formula, symmetry, method, result
Mg₃CoPd₂Sn₃, P-62m, r2SCAN meta-GGA, Co–Sn nearest-neighbor distance 2.62 Å; Pd–Sn nearest-neighbor distance 2.78 Å; Mg–Pd nearest-neighbor distance 2.86 Å
CeAgBiS₄, Imma, r²SCAN+rVV10, mean atomic volume 26 Å3/atom
CaAlGe, Pnma, r2SCAN meta-GGA, average Bader volume of Ca 14.5 Å³; average Bader volume of Al 16.0 Å³; average Bader volume of Ge 34.7 Å³
SrLaGa4, P6/mmm, r2SCAN meta-GGA, g(EF) 0.27 per eV per atom
Zr₆CuO, P-1, r2SCAN meta-GGA, number of electrons in occupied 4d states per Zr atom 3.0; centre of gravity of the occupied Zr 4d states with respect to the Fermi energy -1.56 eV; number of electrons in occupied 3d states per Cu atom 9.6; centre of gravity of the occupied Cu 3d states with respect to the Fermi energy -3.39 eV; number of electrons in occupied 2p states per O atom 4.8; centre of gravity of the occupied O 2p states with respect to the Fermi energy -6.96 eV
Ba₃GeN, C2/m, r²SCAN+rVV10, mean atomic volume 33 Å3/atom
La2MgRh4Ga3, P-4m2, r2SCAN meta-GGA, bare conduction-electron plasma energy Ep 3.40 eV; minimum Drude plasma frequency over polarization directions 3.03 eV; energy of the lowest-lying plasmon 12.91 eV; solar absorptivity of the opaque material 41 %; daylight transmittance of a 10 nm film 21 %; hyperbolic window width 0.00 eV
Y₆ScIn₃, P2₁/m, r2SCAN meta-GGA, total magnetic moment per atom 0.0 Bohr magnetons per atom